Crystal & Space group & Case & Theory & Result \\
\hline
LaRu2Sn2 & I4/mmm, tetragonal & - & r²SCAN & ω_p 3.60 eV; r.m.s. Fermi speed 4.90 ×10⁵ m/s; ρ_0 × λ 19.6 ×10⁻¹⁶ Ω m²; plasma frequency along the direction where it is lowest 2.91 eV; max. plasma freq. 4.67 eV; resistivity × MFP along the best axis 12.5 ×10⁻¹⁶ Ω m² \\
RuHCl5 & C2/c, monoclinic & recoil-free γ-ray resonance absorption by ruthenium-99 & r2SCAN+rVV10 & Ru isomer shift δ (vs. Ru metal) -0.41 mm/s; Mössbauer quadrupole coupling of ruthenium 0.39 mm/s; Ru-site V_zz 4.99 ×10²¹ V/m²; η of the EFG at Ru 0.52 \\
TlCuNpBr6 & P-31c & - & r2SCAN+U+rVV10 & average QTAIM charge of Tl 0.72 e; average QTAIM charge of Cu 0.61 e; average QTAIM charge of Np 2.14 e; average QTAIM charge of Br -0.58 e \\
Mn2TiS4 & C2/m, monoclinic & - & r²SCAN & C44 16.7 GPa; C55 44.3 GPa; C66 37.1 GPa; C15 4.4 GPa; C25 0.7 GPa; C35 13.4 GPa \\
barium cuprate & Cmcm, orthorhombic & - & r²SCAN & m_h* along c 0.37 m0; m_h* (∥ a) 16 m0; b-axis hole effective mass 40 m0 \\
Ni9SnGe2 & P4/mmm, tetragonal & - & r²SCAN & magnetic moment 0.04 μ_B/atom \\
YScMg4 & F-43m & - & r²SCAN & imaginary part of the interband dielectric function at 3 eV 10; imaginary part of the interband dielectric function at 5 eV 6.3 \\
CaNbRh & P4/nmm & - & r2SCAN+rVV10 & number of interstitial electrons per formula unit 0.07 \\
Zr11Co4Al9 & Cmmm, orthorhombic & - & r²SCAN & maximum spin moment within an atomic sphere 0.97 μB; average spin splitting in the highest 1 eV of occupied states 0.029 eV; average spin splitting within 1 eV above the conduction band minimum 0.031 eV; largest transport spin polarization 11 % \\
Mg8Pt2Au & C2/m, monoclinic & - & r²SCAN & C44 45.2 GPa; C55 16.5 GPa; C66 33.0 GPa; C15 -9.8 GPa; C25 0.1 GPa; C35 0.0 GPa \\
La2Y2Pb2C & I4/mmm & - & r²SCAN & atomic volume 28.9 Å3/atom \\
Sr5B4TeO14 & P4/mnc, tetragonal & - & r²SCAN & bulk-to-shear modulus ratio 2.03; longitudinal acoustic velocity 5.57 km/s; S-wave velocity V_S 3.04 km/s; average speed of sound 3.39 km/s; Debye temperature T_D 433 K; amorphous limit of the lattice thermal conductivity 1.2 W/(m K) \\
C14H11ClF3N & P-1, triclinic & - & r2SCAN+rVV10 & C44 8.5 GPa; C55 13.0 GPa; C66 11.4 GPa; C14 -6.8 GPa; C15 8.0 GPa; C16 -9.3 GPa \\
MgCu5Ge2 & P4/mmm, tetragonal & - & r²SCAN & resistivity–mean free path product along the worst axis 14.7 ×10⁻¹⁶ Ω m² \\
ScBr4 & C2/m, monoclinic & - & HSE06 & calculated direct gap E_g^dir 3.08 eV; calculated band gap including spin-orbit coupling 3.00 eV \\
KTlPuCl6 & Cc, monoclinic & - & r2SCAN+U & heat of formation -1.94 eV per atom \\